Within r²SCAN+rVV10, the band of the N-H stretch of NH bonded to C and Hf (one mode per cell) at the reacting site after the step O-HfCl3* + MeNH2 → O-HfCl2(NHMe)* + HCl (earlier: HfCl4 binds at O-H and loses Cl as HCl) on Q³ α-cristobalite SiO2(101) surface (4.9 SiOH nm⁻²) (1.6 nm² per periodic cell) (remark: not checked against measurements; the product may have lower forms) is found to have an IR intensity per cell from the dynamic dipole normal to the surface of 4.3 km/mol. An In atom (neighbours O at 2.09, 2.19, 2.26 and 2.30 Å; nearest metal Zn at 2.90 Å; 1.79 Å from the defect) with the most spin in its sphere at an O vacancy with one H 2.4 Å away (charge 0; as H on metal; the missing O was bonded to 2 In and 2 Zn; the metals nearest to the vacant site are In at 1.8 Å, In at 2.0 Å, In at 2.5 Å, Zn at 2.5 Å and Zn at 2.8 Å) in amorphous In-Ga-Zn oxide (In:Ga:Zn = 5:1:6) was studied in LAK on r²SCAN geometries (remark: not checked against measurements; a learned potential made the glass; it may ionize in a larger cell; the isotropic part lacks core polarization; this form is never the stable one in HSE06), where its a_iso(¹¹⁵In) equals 2630 MHz, its ¹¹⁵In A-tensor principal value (smallest by absolute value) equals 2557 MHz, its second-strongest principal hyperfine coupling to the indium-115 nucleus equals 2564 MHz and its A_max(¹¹⁵In) (hyperfine principal value of largest magnitude) equals 2770 MHz. HBr adsorbate on a GaN(10-10) slab whose top Ga each carry one F and whose top N each carry one H (adsorbed as the whole molecule, 1.01 per square nanometre) was studied in r²SCAN+rVV10 (remark: not checked against measurements), where its adsorption energy (negative if bound) equals -0.49 eV. A vacancy of Hf next to a vacancy of O in monoclinic HfO2 in P21/c (on the O site with 3 Hf neighbours at a mean 2.08 Å, net spin 0 μB at charge 0 and 1 μB at charge -1, in a metastable form at charge 0) was studied in HISS (remark: one charge is never the lowest (negative U); this method missed its lab check), where its acceptor ionization energy (0/−) equals 2.32 eV and its transition level ε(0/−) measured down from the CBM equals 4.25 eV. The N-O interstitial pair in ruthenium metal in P63/mmc (96-site supercell, N–O distance 4.14 Å, no shared host neighbors, N coordinated by 6 Ru and O by 4 Ru) was studied in r²SCAN (remark: not checked against measurements), where its binding energy Eb (positive values indicate an attractive interaction) equals 0.017 eV. the elementary step SiHI3* → SiI3* + H* on the Si-terminated (210) surface of HfSi (cell with b < c < a) was studied in harmonic transition-state theory on RPBE//rev-vdW-DF2 (remark: an adsorbate has partly split; it probably has a faster way to split; only an estimate, as no saddle converged; further bonds break past the saddle), where its 200 °C forward rate constant, log10(k/s⁻¹) equals 4.5, its 300 °C forward rate constant, log10(k/s⁻¹) equals 6.0, its 400 °C forward rate constant, log10(k/s⁻¹) equals 7.0 and its 300 °C reverse rate constant per site at unit coverages, log10(k/s⁻¹) equals 1.7. Within rev-vdW-DF2//r²SCAN+rVV10, the ligand transfer O* + SF4 → O-SF3* + F*, which hands F to a top Al atom (originally bonded to 3 O) on bare a-Al2O3 (1.11 nm² slab cell) (remark: not checked against measurements; one patch of a glass that a learned potential made) is found to have an E(product) − E(separated reactants) of -2.09 eV. the aqueous [Pt(C2O4)2]²⁻ ion (square planar, singlet, ligand bound by 4 carboxyl O; ligand, in any protonation state: oxalate) was studied in ωB97M-V/SMD//B3LYP-D4 with no outer waters, where its HOMO energy equals -9.091 eV, its LUMO energy (may be a diffuse state) equals 0.789 eV, its continuum solvation energy equals -684.3 kJ/mol and its μ (center-of-mass origin) equals 0.03 D. An ordered monolayer of the silanetriol C11H27NO3Si (O-H* + R-Si(OH)3 → O-Si(OH)2R* + H2O, R = 11-aminoundecyl) on β-Si3N4(0001) with 6.0 OH and 6.0 NH per nm² (2 molecules per nm², 1 per cell) was studied in rev-vdW-DF2 (remark: this kind of calculation missed its lab check; such changes were mostly too negative; the silanes aren't cross-linked), where its ΔΦ (vacuum level shift, no band bending) equals -1.36 eV. Within HSE, F on O's site in amorphous In-Ga oxide (In:Ga = 3:1) (at an O site originally bonded to Ga at 1.82 Å, In at 2.23 Å, In at 2.24 Å, Fermi level at the conduction band minimum, against ½F2 and ½O2) (remark: a learned potential made the glass; not checked against measurements; one site in one model) is found to have a defect formation energy, q = +1 of -1.29 eV. the reaction MoF6* → MoF5* + F* on Mo(321) precovered with 10.8 O per nm² (1.11 nm² cell) was studied in r²SCAN+rVV10//rev-vdW-DF2 (remark: the same calculation in rev-vdW-DF2 missed its lab check on clean surfaces' barriers; the layer rearranges into a higher form than its reference, and a lower one may exist; further bonds break past the saddle), where its energy of the activated complex relative to the reactant in the gas phase equals -2.00 eV. A surface Zr atom (bonded to 7 O, and to O of the adsorbate; 1.5 Å below the adsorbate-free surface's top heavy atom) beside intact adsorbed O3 on clean (-111)-oriented monoclinic ZrO2 surface (at a coverage of 0.75/nm²) was studied in r²SCAN+rVV10, where its minimum Zr–O bond length equals 2.07 Å, its largest bond length d(Zr–O) equals 2.33 Å and its surface–adsorbate Zr–O bond length equals 2.46 Å. Substitutional scandium on the niobium site in trigonal LN was studied in HSE (remark: less sure for a partly filled d or f shell; the carriers may be the host's own; a charge may not be stable; the host's gap is unsure), where its transition level ε(4+/2+) measured from the VBM equals 0.82 eV and its transition level ε(4+/2+) measured down from the CBM equals 4.31 eV. Within BEEF-vdW on rev-vdW-DF2 geometries, an ordered monolayer of the thiol C12H26S (R-SH → RS* + H*, R = dodecyl, H* on a surface anion) on bare Ga2O3(010) in its β phase (molecules packed at 2.91 per nm², 2 to a cell) (remark: not checked against measurements; the uncoated surface has a lower, rebuilt form) is found to have a SAM formation energy per molecule vs the unfunctionalized surface and gas-phase precursor (negative if exothermic) of -2.73 eV. Within rev-vdW-DF2, an ordered monolayer of the alcohol C4H10O (R-OH → RO* + H*, R = butyl, H* on a surface anion) on uncoated rutile-phase SnO2(110) (molecules packed at 3.11 per nm², 2 to a cell) (remark: not checked against measurements; sensitive to the slab's thickness) is found to have a SAM formation energy per molecule vs the unfunctionalized surface and gas-phase precursor (negative if exothermic) of -1.97 eV and an areal reaction energy ΔE/A (uncoated surface and gas as reference, ΔE < 0 favorable) of -6.1 eV/nm². An In atom (bonded to 6 O; 2.95 Å from the defect) at an O vacancy holding one H (charge +1; as H on metal; the missing O was bonded to 4 In; nearest metals In at 1.9 Å, In at 2.1 Å, In at 2.4 Å, In at 2.6 Å and In at 3.3 Å) in amorphous ternary oxide containing indium and zinc in a mole ratio of 2 to 1 was studied in r²SCAN (remark: such values missed their lab check, which had only other elements; a learned potential made the glass), where its ¹¹⁵In NMR quadrupolar coupling parameter C_Q equals 208 MHz and its EFG asymmetry parameter η equals 0.17. Substitutional phosphorus on the germanium site next to a silicon vacancy defect in zinc-blende Si0.5Ge0.5 (ordered alloy, total magnetic moment 1 μB for q = 0 and 2 μB for q = -1) was studied in HISS (remark: the spin is unsure; this method missed its lab check), where its acceptor ionization energy (0/−) equals 0.63 eV and its transition level ε(0/−) measured down from the CBM equals 0.72 eV. Within r²SCAN, Si2N2O in Cmc21 (sinoite structure, axes c < b < a, in tension along [010], other stresses relaxed) is found to have a shortest Si–N bond length at peak stress among bonds present in the unstrained crystal of 1.7 Å, a d_max(Si–N) at peak stress over pairs that are neighbors at zero strain of 2.01 Å, a shortest Si–O bond length at peak stress among bonds present in the unstrained crystal of 1.62 Å and a d_max(Si–O) at peak stress over pairs that are neighbors at zero strain of 1.62 Å. Within LC-ωPBE-D3(BJ)/SMD//B3LYP-D4, the aqueous cleavage of the Ge-O bond of Ge(OH)F2-OSiH3 (a cluster model of SiGe's oxide) by HF2⁻ (3 further explicit waters, etchant at 1 mol/L, associative path) (remark: this method missed its lab check) is found to have a Gibbs energy change ΔG for forming the prereaction complex from the separated reactants at 25 °C of 21.7 kJ/mol, a free energy of intermediate 1 (adduct) at 25 °C with respect to the separated reactants of -25.4 kJ/mol, a Gibbs free energy of TS2 (Ge–F bond formation with H transfer) relative to the separated reactants at 25 °C of -1.7 kJ/mol, a ΔG of the second intermediate vs. separated reactants (adduct, 25 °C) of -29.0 kJ/mol, a relative free energy ΔG of the adduct INT3 at 25 °C with the separated reactants as reference of -37.4 kJ/mol and a free energy of the Ge–O bond-breaking transition state TS4 relative to the isolated reactants at 25 °C of -7.3 kJ/mol. Within rev-vdW-DF2, the elementary step cyclo[C(O)CCH2CH2CHCCH2CH2]* + O* -> cyclo[C(O)CCHCH2CHCCH2CH2]* + OH* on the Pt(111) surface (remark: not checked against measurements) is found to have a reaction energy for separately adsorbed reactants and products of -0.48 eV. Within rev-vdW-DF2//r²SCAN+rVV10, the etch reaction YF3(s) + HBr(g) → YF2Br(g) + HF(g) of YF3 (bulk) in Pnma (remark: only r2SCAN+rVV10 has a lab check's verdict) is found to have an energy of the overall reaction per atom removed of 4.15 eV. Within r²SCAN+rVV10 on r²SCAN geometries, an extra Hf atom in amorphous Si3N4 (charge +3, Fermi level at mid-gap, mean over cells' lowest sites) (remark: not checked against measurements; a learned potential made the glass; the guest binds to a flaw of the glass in some cells; charge or spin leaves the guest in some cells) is found to have a solution energy relative to bulk Hf of 1.61 eV and an incorporation energy relative to an isolated Hf atom of -5.07 eV. Potassium at an interstitial site in ordered In0.75Al0.25As in P-43m (alloy with an ordered atomic arrangement) was studied in HSE06 + a hydrogenic model with r²SCAN's band mass (remark: a lower state may be missing; spin-orbit coupling matters here, and is left out; this method missed its lab check), where its transition level ε(+/0) measured from the VBM equals 1.04 eV and its donor ionization energy (+/0) equals 0.00 eV. Within transition-state theory on RPBE with r²SCAN+rVV10's prefactor, one Mn adatom on strained Cu(110) (εxx = εyy = +1.5%) (remark: not checked against measurements; the prefactor is assumed, and may be tenfold off; only a scale, as the barrier is under 3 kT) is found to have a single-path rate of place exchange between adatom and surface atom at 400 °C of 1.5e+11 s⁻¹.